First-principles data

B4 ZnO, molybdenum at the zinc position, charge +3, spin 1/2, about Cs symmetry, nucleus: Mo with 5 O at 1.79 to 2.16 Å, part of the defect and with the most spin by DD-PBE0 on HSE06 geometries (remark: not checked against measurements) -> quadrupole coupling eQVzz/h of ⁹⁵Mo -5.64 MHz